Calculated properties

We ran DFT-r2SCAN on ScAlN2 (P3m1) (-1.6% biaxial strain in the (0001) plane) and found that its lattice strain Δd/d$_{0}$ of the (0001) planes is 1.603 %.

We ran SevenNet-0 (machine-learned potential) on YTl$_{2}$BiSe$_{2}$S$_{2}$ (P2/m) and found that its heat of formation is -0.95 eV/atom.